gallium nitride, substitutional Mn impurity at the Ga site (MnGa), charge -1, 5 unpaired electrons, no free-carrier scattering, 1e20 defects/cm³ | HSE06 (partly with r2SCAN force constants) + T-matrix and Boltzmann transport (remark: the same calculation in r2SCAN missed its lab check on dopants that give free carriers; the defect's scattering is probably a little low; leaves out scattering by the defect's spin or reorientation) | mean phonon scattering rate at 1 THz due solely to defect-induced IFC changes: 0.036 ns⁻¹ | mean phonon scattering rate at 1.5 THz due solely to defect-induced IFC changes: 0.18 ns⁻¹ | mean phonon scattering rate at 2 THz due solely to defect-induced IFC changes: 0.60 ns⁻¹ | mean phonon scattering rate at 3 THz due solely to defect-induced IFC changes: 4.5 ns⁻¹ | mean phonon scattering rate at 4 THz due solely to defect-induced IFC changes: 45 ns⁻¹ | mean phonon scattering rate at 6 THz due solely to defect-induced IFC changes: 33 ns⁻¹
4H-silicon carbide, substitutional Hf impurity at the C site (HfC), 4H polytype, hexagonal (h) C site, neutral, Hf relaxed off the site, like an interstitial beside a vacancy, 1e20 defects/cm³ | HSE06 (partly with r2SCAN force constants) + T-matrix and Boltzmann transport (remark: the same calculation in r2SCAN missed its lab check; from a small supercell, whose images affect the defect strongly) | mean phonon scattering rate at 2 THz due solely to defect-induced IFC changes: 0.74 ns⁻¹ | mean phonon scattering rate at 3 THz due solely to defect-induced IFC changes: 4.5 ns⁻¹ | mean phonon scattering rate at 4 THz due solely to defect-induced IFC changes: 23 ns⁻¹ | mean phonon scattering rate at 6 THz due solely to defect-induced IFC changes: 190 ns⁻¹ | mean phonon scattering rate at 8 THz due solely to defect-induced IFC changes: 210 ns⁻¹ | mean phonon scattering rate at 12 THz due solely to defect-induced IFC changes: 150 ns⁻¹
magnesium oxide, substitutional Sb impurity at the Mg site (SbMg), charge +1, no free-carrier scattering, 1e20 defects/cm³ | r2SCAN + T-matrix and Boltzmann transport (remark: this method missed its lab check on dopants that give free carriers; the defect's scattering is probably a little low) | mean phonon scattering rate at 2 THz due solely to defect-induced IFC changes: 0.15 ns⁻¹ | mean phonon scattering rate at 3 THz due solely to defect-induced IFC changes: 1.1 ns⁻¹ | mean phonon scattering rate at 4 THz due solely to defect-induced IFC changes: 5.3 ns⁻¹ | mean phonon scattering rate at 6 THz due solely to defect-induced IFC changes: 80 ns⁻¹ | mean phonon scattering rate at 8 THz due solely to defect-induced IFC changes: 140 ns⁻¹ | mean phonon scattering rate at 12 THz due solely to defect-induced IFC changes: 190 ns⁻¹
bixbyite indium oxide (Ia-3, no. 206), F in an interstitial position (F(i)), charge -1, no free-carrier scattering, 1e20 defects/cm³ | PBEsol (partly with r2SCAN force constants) + T-matrix and Boltzmann transport (remark: the same calculation in r2SCAN missed its lab check on dopants that give free carriers; the defect's scattering is probably a little low) | mean phonon scattering rate at 0.5 THz due solely to defect-induced IFC changes: 0.032 ns⁻¹ | mean phonon scattering rate at 1 THz due solely to defect-induced IFC changes: 0.41 ns⁻¹ | mean phonon scattering rate at 1.5 THz due solely to defect-induced IFC changes: 1.7 ns⁻¹ | mean phonon scattering rate at 2 THz due solely to defect-induced IFC changes: 4.8 ns⁻¹ | mean phonon scattering rate at 3 THz due solely to defect-induced IFC changes: 20 ns⁻¹ | mean phonon scattering rate at 4 THz due solely to defect-induced IFC changes: 24 ns⁻¹
aluminum nitride, substitutional Sn impurity at the Al site (SnAl), charge +1, no free-carrier scattering, 1e20 defects/cm³ | HSE06 (partly with r2SCAN force constants) + T-matrix and Boltzmann transport (remark: the same calculation in r2SCAN missed its lab check on dopants that give free carriers; the defect's scattering is probably a little low) | mean phonon scattering rate at 2 THz due solely to defect-induced IFC changes: 0.053 ns⁻¹ | mean phonon scattering rate at 3 THz due solely to defect-induced IFC changes: 0.36 ns⁻¹ | mean phonon scattering rate at 4 THz due solely to defect-induced IFC changes: 1.4 ns⁻¹ | mean phonon scattering rate at 6 THz due solely to defect-induced IFC changes: 13 ns⁻¹ | mean phonon scattering rate at 8 THz due solely to defect-induced IFC changes: 47 ns⁻¹ | mean phonon scattering rate at 12 THz due solely to defect-induced IFC changes: 16 ns⁻¹
beta-Ga2O3 (C2/m), As on O's site, threefold (two tetrahedral Ga neighbors) O site, charge +1, no free-carrier scattering, 1e20 defects/cm³ | PBEsol (partly with r2SCAN force constants) + T-matrix and Boltzmann transport (remark: the same calculation in r2SCAN missed its lab check on dopants that give free carriers; the defect's scattering is probably a little low) | mean phonon scattering rate at 1.5 THz due solely to defect-induced IFC changes: 5.6 ns⁻¹ | mean phonon scattering rate at 2 THz due solely to defect-induced IFC changes: 92 ns⁻¹ | mean phonon scattering rate at 3 THz due solely to defect-induced IFC changes: 100 ns⁻¹ | mean phonon scattering rate at 4 THz due solely to defect-induced IFC changes: 110 ns⁻¹ | mean phonon scattering rate at 6 THz due solely to defect-induced IFC changes: 120 ns⁻¹
zinc blende Ge0.5Si0.5, substitutional Sn impurity at the Ge site (SnGe), ordered model, neutral, 1e20 defects/cm³ | r2SCAN + T-matrix and Boltzmann transport (remark: this method missed its lab check; the real, disordered material conducts heat much less well) | mean phonon scattering rate at 0.5 THz due solely to defect-induced IFC changes: 0.00068 ns⁻¹ | mean phonon scattering rate at 1 THz due solely to defect-induced IFC changes: 0.011 ns⁻¹ | mean phonon scattering rate at 1.5 THz due solely to defect-induced IFC changes: 0.066 ns⁻¹ | mean phonon scattering rate at 2 THz due solely to defect-induced IFC changes: 0.37 ns⁻¹ | mean phonon scattering rate at 3 THz due solely to defect-induced IFC changes: 12 ns⁻¹ | mean phonon scattering rate at 4 THz due solely to defect-induced IFC changes: 8.9 ns⁻¹
BN (F-43m), Hf on B's site, charge +1, no free-carrier scattering, 1e20 defects/cm³ | r2SCAN + T-matrix and Boltzmann transport (remark: this method missed its lab check on dopants that give free carriers; the defect's scattering is probably a little low) | mean phonon scattering rate at 3 THz due solely to defect-induced IFC changes: 1.4 ns⁻¹ | mean phonon scattering rate at 4 THz due solely to defect-induced IFC changes: 5.4 ns⁻¹ | mean phonon scattering rate at 6 THz due solely to defect-induced IFC changes: 49 ns⁻¹ | mean phonon scattering rate at 8 THz due solely to defect-induced IFC changes: 340 ns⁻¹ | mean phonon scattering rate at 12 THz due solely to defect-induced IFC changes: 220 ns⁻¹ | mean phonon scattering rate at 16 THz due solely to defect-induced IFC changes: 140 ns⁻¹